formula  theory  remark  formation energy relative to Al(s), CH4(g), NH3(g) and H2(g) [eV]
AlH(N(CH3)3)* on mixed Al/Rh-terminated RhAl(110)  r2SCAN+rVV10//rev-vdW-DF2  the same calculation in rev-vdW-DF2 missed its lab check  0.27